DFT results

LAK with a full core hole on r2SCAN geometries run on low-density a-InGaZnO4 model with ρ = 5.24 g·cm⁻³, O atom (neighbours Ga at 1.82 Å (which has 4 O), In at 2.15 Å (6 O), In at 2.18 Å (5 O)), quenched, defect-free, sample ID 4, 1 eV broadening applied, energy calibrant: measured ZnO peak (remark: not checked against measurements; a learned potential made the glass) finished: O K-edge σ_abs at peak 1 of 3 = 1.12 Mb, O K-edge XAS peak cross-section (peak 2 of 3) = 0.73 Mb, O K-edge XAS peak height (absolute cross section, 3rd of 3 peaks) = 0.52 Mb
LAK with a full core hole on r2SCAN geometries run on amorphous Ga2O3, O atom (of a hydroxyl; neighbours Ga at 1.88 Å (which has 4 O), Ga at 2.08 Å (5 O); H at 0.977 Å; 0.98 Å from the defect) at interstitial H (charge +1; as a hydroxyl; nearest metals Ga at 2.4 Å, Ga at 2.5 Å, Ga at 2.5 Å, Ga at 2.7 Å and Ga at 2.8 Å), 1 eV broadening, energy scale calibrated to ZnO's measured peak (remark: not checked against measurements; a learned potential made the glass) finished: oxygen K-shell absorption cross-section σ at the spectrum's only peak = 1.27 Mb
LAK with a full core hole on r2SCAN geometries run on amorphous multicomponent oxide with In, Ga and Zn cations in a mole ratio of 1:2:1, O atom (neighbours Ga at 1.83 Å (which has 4 O), Ga at 1.90 Å (4 O), Zn at 2.08 Å (4 O); 2.48 Å from the defect) at an O vacancy (charge +2; the missing O was bonded to 1 In, 2 Ga and 1 Zn; nearest metals Ga at 2.4 Å, Zn at 2.5 Å, In at 2.5 Å, Ga at 2.8 Å and Ga at 3.6 Å), 1 eV smearing, energy calibration from the experimental ZnO peak position (remark: not checked against measurements; a learned potential made the glass) finished: O K-edge σ_abs at peak 1 of 2 = 1.11 Mb, O K-edge XAS peak cross-section (peak 2 of 2) = 0.32 Mb
LAK with a full core hole on r2SCAN geometries run on amorphous In-Ga-Zn oxide (In:Ga:Zn = 1:3:2), O atom (neighbours Ga at 1.90 Å (which has 5 O), In at 2.09 Å (5 O), In at 2.22 Å (6 O)), defect-free, quenched sample 2, 1 eV broadening, energy scale calibrated to ZnO's measured peak (remark: not checked against measurements; a learned potential made the glass) finished: O K-edge σ_abs at peak 1 of 4 = 1.08 Mb, O K-edge XAS peak cross-section (peak 2 of 4) = 0.52 Mb, O K-edge XAS peak height (absolute cross section, 3rd of 4 peaks) = 0.52 Mb, peak absorption cross section σ_peak at the oxygen K edge (4th peak out of 4) = 0.47 Mb
r2SCAN with half a core hole run on amorphous multicomponent oxide with In, Ga and Zn cations in a mole ratio of 5:1:3, O atom (neighbours Ga at 1.84 Å (which has 4 O), In at 2.18 Å (6 O), In at 2.20 Å (6 O), Zn at 2.21 Å (4 O)), quenched, defect-free, sample ID 1, 1 eV broadening applied, energy calibrant: measured ZnO peak (remark: not checked against measurements; a learned potential made the glass) finished: O K-edge σ_abs at peak 1 of 2 = 1.19 Mb, O K-edge XAS peak cross-section (peak 2 of 2) = 0.93 Mb
r2SCAN with a full core hole run on amorphous multicomponent oxide with In, Ga and Zn cations in a mole ratio of 10:1:1, O atom (neighbours In at 2.06 Å (which has 5 O), In at 2.08 Å (6 O), In at 2.18 Å (5 O)), quenched, defect-free, sample ID 3, 1 eV broadening applied, energy calibrant: measured ZnO peak (remark: not checked against measurements; a learned potential made the glass) finished: O K-edge σ_abs at peak 1 of 4 = 0.95 Mb, O K-edge XAS peak cross-section (peak 2 of 4) = 0.84 Mb, O K-edge XAS peak height (absolute cross section, 3rd of 4 peaks) = 0.43 Mb, peak absorption cross section σ_peak at the oxygen K edge (4th peak out of 4) = 0.42 Mb
LAK with a full core hole on r2SCAN geometries run on amorphous In2O3, O atom (neighbours In at 2.04 Å (which has 5 O), In at 2.07 Å (5 O), In at 2.16 Å (5 O); 2.89 Å from the defect) at an O vacancy (charge 0; the missing O was bonded to 4 In; nearest metals In at 1.6 Å, In at 2.1 Å, In at 2.1 Å and In at 2.7 Å), 1 eV smearing, energy calibration from the experimental ZnO peak position (remark: not checked against measurements; a learned potential made the glass; it may ionize in a larger cell) finished: O K-edge σ_abs at peak 1 of 3 = 0.98 Mb, O K-edge XAS peak cross-section (peak 2 of 3) = 0.66 Mb, O K-edge XAS peak height (absolute cross section, 3rd of 3 peaks) = 0.39 Mb
LAK with a full core hole on r2SCAN geometries run on amorphous multicomponent oxide with In, Ga and Zn cations in a mole ratio of 3:1:1, O atom (neighbours Zn at 1.96 Å (which has 4 O), Zn at 2.06 Å (5 O), In at 2.08 Å (5 O), Zn at 2.14 Å (4 O)), quenched, defect-free, sample ID 4, 1 eV broadening applied, energy calibrant: measured ZnO peak (remark: not checked against measurements; a learned potential made the glass) finished: O K-edge σ_abs at peak 1 of 4 = 0.82 Mb, O K-edge XAS peak cross-section (peak 2 of 4) = 0.73 Mb, O K-edge XAS peak height (absolute cross section, 3rd of 4 peaks) = 0.52 Mb, peak absorption cross section σ_peak at the oxygen K edge (4th peak out of 4) = 0.41 Mb
LAK with a full core hole on r2SCAN geometries run on amorphous multicomponent oxide with In, Ga and Zn cations in a mole ratio of 1:3:6, O atom (neighbours Ga at 1.85 Å (which has 4 O), Zn at 1.90 Å (4 O), Ga at 1.90 Å (4 O)), quenched, defect-free, sample ID 4, 1 eV broadening applied, energy calibrant: measured ZnO peak (remark: not checked against measurements; a learned potential made the glass) finished: O K-edge σ_abs at peak 1 of 3 = 0.91 Mb, O K-edge XAS peak cross-section (peak 2 of 3) = 1.08 Mb, O K-edge XAS peak height (absolute cross section, 3rd of 3 peaks) = 0.78 Mb
r2SCAN with half a core hole run on indium gallium oxide (amorphous, 3 In per 1 Ga), O atom (of a hydroxyl; neighbours Ga at 1.91 Å (which has 5 O), Ga at 1.95 Å (5 O); H at 0.978 Å; 0.98 Å from the defect) at interstitial H (charge +1; as a hydroxyl; nearest metals Ga at 2.4 Å, In at 2.5 Å, Ga at 2.5 Å, In at 2.6 Å and In at 3.3 Å), 1 eV smearing, energy calibration from the experimental ZnO peak position (remark: not checked against measurements; a learned potential made the glass) finished: O K-edge σ_abs at peak 1 of 4 = 1.07 Mb, O K-edge XAS peak cross-section (peak 2 of 4) = 1.39 Mb, O K-edge XAS peak height (absolute cross section, 3rd of 4 peaks) = 0.87 Mb, peak absorption cross section σ_peak at the oxygen K edge (4th peak out of 4) = 0.59 Mb
LAK with a full core hole on r2SCAN geometries run on amorphous multicomponent oxide with In, Ga and Zn cations in a mole ratio of 1:1:2, O atom (neighbours Zn at 1.94 Å (which has 4 O), Ga at 1.98 Å (4 O), In at 2.24 Å (5 O), In at 2.32 Å (6 O); 2.32 Å from the defect) at an O vacancy (charge +2; the missing O was bonded to 2 Ga and 1 Zn; nearest metals Ga at 2.1 Å, Zn at 2.4 Å, Zn at 3.1 Å, Ga at 3.2 Å and Zn at 3.5 Å), 1 eV smearing, energy calibration from the experimental ZnO peak position (remark: not checked against measurements; a learned potential made the glass) finished: O K-edge σ_abs at peak 1 of 2 = 1.45 Mb, O K-edge XAS peak cross-section (peak 2 of 2) = 0.62 Mb
r2SCAN with a full core hole run on amorphous multicomponent oxide with In, Ga and Zn cations in a mole ratio of 2:1:2, O atom (neighbours Ga at 1.92 Å (which has 5 O), Ga at 2.05 Å (5 O), In at 2.40 Å (7 O), In at 2.44 Å (6 O)), quenched, defect-free, sample ID 1, 1 eV broadening applied, energy calibrant: measured ZnO peak (remark: not checked against measurements; a learned potential made the glass) finished: O K-edge σ_abs at peak 1 of 2 = 1.16 Mb, O K-edge XAS peak cross-section (peak 2 of 2) = 0.93 Mb
r2SCAN with a full core hole run on amorphous multicomponent oxide with In, Ga and Zn cations in a mole ratio of 4:2:3, O atom (neighbours In at 2.11 Å (which has 5 O), In at 2.14 Å (6 O), In at 2.18 Å (5 O); 2.56 Å from the defect) at an O vacancy (charge +2; the missing O was bonded to 1 In, 2 Ga and 1 Zn; nearest metals In at 2.2 Å, Ga at 2.2 Å, Ga at 2.4 Å, Zn at 3.1 Å and Ga at 3.2 Å), 1 eV smearing, energy calibration from the experimental ZnO peak position (remark: not checked against measurements; a learned potential made the glass; the structure isn't a minimum in HSE06) finished: O K-edge σ_abs at peak 1 of 2 = 1.23 Mb, O K-edge XAS peak cross-section (peak 2 of 2) = 0.80 Mb
LAK with a full core hole on r2SCAN geometries run on amorphous multicomponent oxide with In, Ga and Zn cations in a mole ratio of 5:1:6, O atom (neighbours Ga at 2.02 Å (which has 4 O), Zn at 2.03 Å (4 O), In at 2.14 Å (5 O), In at 2.15 Å (5 O); 2.39 Å from the defect) at an O vacancy (charge 0; the missing O was bonded to 1 In, 1 Ga and 2 Zn; nearest metals Ga at 1.7 Å, In at 1.8 Å, Zn at 1.9 Å, Zn at 2.8 Å and Zn at 2.9 Å), 1 eV smearing, energy calibration from the experimental ZnO peak position (remark: not checked against measurements; a learned potential made the glass) finished: O K-edge σ_abs at peak 1 of 3 = 1.16 Mb, O K-edge XAS peak cross-section (peak 2 of 3) = 0.70 Mb, O K-edge XAS peak height (absolute cross section, 3rd of 3 peaks) = 0.39 Mb
r2SCAN with half a core hole run on amorphous multicomponent oxide with In, Ga and Zn cations in a mole ratio of 2:1:1, O atom (neighbours Zn at 2.04 Å (which has 4 O), In at 2.18 Å (5 O), In at 2.20 Å (5 O), In at 2.25 Å (6 O)), quenched, defect-free, sample ID 3, 1 eV broadening applied, energy calibrant: measured ZnO peak (remark: not checked against measurements; a learned potential made the glass) finished: O K-edge σ_abs at peak 1 of 2 = 1.29 Mb, O K-edge XAS peak cross-section (peak 2 of 2) = 0.89 Mb
r2SCAN with half a core hole run on amorphous multicomponent oxide with In, Ga and Zn cations in a mole ratio of 1:1:4, O atom (neighbours Ga at 1.82 Å (which has 4 O), Zn at 1.92 Å (4 O), In at 2.15 Å (4 O); 2.68 Å from the defect) at an O vacancy (charge +2; the missing O was bonded to 2 Ga and 1 Zn; nearest metals Zn at 2.6 Å, Ga at 3.0 Å, Zn at 3.1 Å, Ga at 3.1 Å and In at 3.1 Å), 1 eV smearing, energy calibration from the experimental ZnO peak position (remark: not checked against measurements; a learned potential made the glass; includes a lasting rearrangement of the glass) finished: O K-edge σ_abs at peak 1 of 3 = 1.10 Mb, O K-edge XAS peak cross-section (peak 2 of 3) = 1.16 Mb, O K-edge XAS peak height (absolute cross section, 3rd of 3 peaks) = 0.52 Mb
LAK with a full core hole on r2SCAN geometries run on indium zinc oxide (amorphous, 1 In per 1 Zn), O atom (neighbours Zn at 1.96 Å (which has 4 O), In at 2.08 Å (6 O), In at 2.17 Å (5 O), Zn at 2.31 Å (5 O); 2.68 Å from the defect) at an O vacancy (charge 0; the missing O was bonded to 2 In and 1 Zn; nearest metals In at 1.7 Å, Zn at 1.7 Å, In at 1.8 Å, Zn at 3.4 Å and Zn at 3.5 Å), 1 eV smearing, energy calibration from the experimental ZnO peak position (remark: not checked against measurements; a learned potential made the glass) finished: O K-edge σ_abs at peak 1 of 4 = 0.83 Mb, O K-edge XAS peak cross-section (peak 2 of 4) = 0.68 Mb, O K-edge XAS peak height (absolute cross section, 3rd of 4 peaks) = 0.72 Mb, peak absorption cross section σ_peak at the oxygen K edge (4th peak out of 4) = 0.44 Mb
r2SCAN with a full core hole run on indium zinc oxide (amorphous, 1 In per 3 Zn), mean spectrum of 8 random O atoms, quenched, defect-free, sample ID 4, 1 eV broadening applied, energy calibrant: measured ZnO peak (remark: not checked against measurements; a learned potential made the glass) finished: oxygen K-shell absorption cross-section σ at the spectrum's only peak = 1.05 Mb
r2SCAN with half a core hole run on amorphous multicomponent oxide with In, Ga and Zn cations in a mole ratio of 3:1:2, O atom (neighbours In at 2.03 Å (which has 5 O), In at 2.05 Å (6 O), In at 2.08 Å (6 O)), quenched, defect-free, sample ID 3, 1 eV broadening applied, energy calibrant: measured ZnO peak (remark: not checked against measurements; a learned potential made the glass) finished: O K-edge σ_abs at peak 1 of 3 = 1.16 Mb, O K-edge XAS peak cross-section (peak 2 of 3) = 0.86 Mb, O K-edge XAS peak height (absolute cross section, 3rd of 3 peaks) = 0.43 Mb
r2SCAN with a full core hole run on amorphous In-Ga oxide (In:Ga = 1:1), O atom (neighbours In at 2.04 Å (which has 6 O), In at 2.14 Å (5 O), In at 2.15 Å (7 O); 3.4 Å from the defect) at an O vacancy (charge 0; the missing O was bonded to 1 In and 2 Ga; nearest metals Ga at 1.4 Å, Ga at 1.6 Å, In at 2.6 Å, In at 3.8 Å and In at 3.9 Å), 1 eV broadening, energy scale calibrated to ZnO's measured peak (remark: not checked against measurements; a learned potential made the glass) finished: O K-edge σ_abs at peak 1 of 5 = 1.23 Mb, O K-edge XAS peak cross-section (peak 2 of 5) = 0.69 Mb, O K-edge XAS peak height (absolute cross section, 3rd of 5 peaks) = 0.76 Mb, peak absorption cross section σ_peak at the oxygen K edge (4th peak out of 5) = 0.47 Mb, peak absorption cross section σ_peak at the oxygen K edge (5th peak out of 5) = 0.36 Mb